First-principles data

## CaFePN (100) (P4/nmm, No. 129), 3.6 Å thin film
r²SCAN results
density of states N(E) averaged over approximately EF ± 0.2 eV: 0.289 states/eV per atom
spin polarization near EF: 21.90 %
largest on-site spin moment: 2.236 μB

## YPd2Sn (Fm-3m)
HISS results
density of states N(E) averaged over approximately EF ± 0.2 eV: 0.377 states/eV per atom
mean carrier speed at the Fermi energy: 6.729 10⁵ m/s

## Ti3WRu4 (11-20) (R-3m, No. 166), 4.3 Å thin film
HSE results
density of states N(E) averaged over approximately EF ± 0.2 eV: 0.528 states/eV per atom

## HfPd2Ag (P4/mmm, No. 123)
DFT-LDA results
density of states N(E) averaged over approximately EF ± 0.2 eV: 0.331 states/eV per atom
mean carrier speed at the Fermi energy: 6.547 10⁵ m/s

## ScAlGe (001) (I4/mmm, No. 139), 13.7 Å thin film
WC results
density of states N(E) averaged over approximately EF ± 0.2 eV: 0.473 states/eV per atom

## NiAuSn4 (101) (P4/mmm, No. 123), 3.7 Å thin film
GGA-PBEsol results
density of states N(E) averaged over approximately EF ± 0.2 eV: 0.615 states/eV per atom

## Hf2PdCu2 (100) (P4/mbm, No. 127), 13.6 Å thin film
DFT-LDA results
density of states N(E) averaged over approximately EF ± 0.2 eV: 0.851 states/eV per atom

## La3Ga2Ge4, thin (001)-oriented layer, ~8 Å thick, indexed on the ordered crystal's axes
HSE results
density of states N(E) averaged over approximately EF ± 0.2 eV: 0.367 states/eV per atom

## La3Rh2PtSn3 (P-62m, No. 189)
r²SCAN results
density of states N(E) averaged over approximately EF ± 0.2 eV: 0.550 states/eV per atom

## Ti6Bi2N (P-3m1), (0001) surface, 9.6 Å film
GGA-PBEsol results
density of states N(E) averaged over approximately EF ± 0.2 eV: 1.274 states/eV per atom

## Ca2NiCu (11-20) (R3m, No. 160), 6.1 Å thin film
HSE results
density of states N(E) averaged over approximately EF ± 0.2 eV: 0.481 states/eV per atom

## HfZr2Cu (110) (P4/mmm, No. 123), 11.1 Å thin film
WC+SOC results
density of states N(E) averaged over approximately EF ± 0.2 eV: 1.310 states/eV per atom

## Zr8N3O2 (110) (C2/m, No. 12), 16.5 Å thin film
HISS results
density of states N(E) averaged over approximately EF ± 0.2 eV: 0.324 states/eV per atom

## Pt4Pd4Zn (110) (I4/mmm, No. 139), 17.4 Å thin film
r²SCAN results
density of states N(E) averaged over approximately EF ± 0.2 eV: 1.138 states/eV per atom

## YMnGe (001) (P4/nmm, No. 129), 14.3 Å thin film
r²SCAN results
density of states N(E) averaged over approximately EF ± 0.2 eV: 0.289 states/eV per atom
spin polarization near EF: -47.97 %
largest on-site spin moment: 4.016 μB

## HfTa4Nb5 (101) (P4/mmm, No. 123), 6.4 Å thin film
HSE results
density of states N(E) averaged over approximately EF ± 0.2 eV: 0.919 states/eV per atom

## Mg5Sc3 (100) (I4/mmm, No. 139), 12.6 Å thin film
r²SCAN results
density of states N(E) averaged over approximately EF ± 0.2 eV: 1.019 states/eV per atom

## Ta8Sn (100) (I4/mmm, No. 139), 14.7 Å thin film
HSE results
density of states N(E) averaged over approximately EF ± 0.2 eV: 0.730 states/eV per atom

## Ca5PdAg4 (P4/mmm), (110) surface, 10.2 Å film
GGA-PBEsol results
density of states N(E) averaged over approximately EF ± 0.2 eV: 0.573 states/eV per atom

## RhSn2 (I4/mcm), (101) surface, 6.4 Å film
GGA-PBEsol results
density of states N(E) averaged over approximately EF ± 0.2 eV: 0.485 states/eV per atom

## Co3Al (Fm-3m, No. 225)
HISS results
remark: doubtful: the cells may be in different spin or electronic states, so their differences needn't come from the stated change
density of states N(E) averaged over approximately EF ± 0.2 eV: 0.301 states/eV per atom
spin polarization near EF: -26.51 %
largest on-site spin moment: 2.126 μB

## VRh (110) (P4/mmm, No. 123), 9.5 Å thin film
r2SCAN+rVV10 results
density of states N(E) averaged over approximately EF ± 0.2 eV: 1.056 states/eV per atom

## Ti2TaNi2Al5 (100) (P4/mbm, No. 127), 8.6 Å thin film
HSE12s results
density of states N(E) averaged over approximately EF ± 0.2 eV: 0.283 states/eV per atom

## Mg2TaPt3 (110) (P4/mmm, No. 123), 8.1 Å thin film
r²SCAN results
density of states N(E) averaged over approximately EF ± 0.2 eV: 0.549 states/eV per atom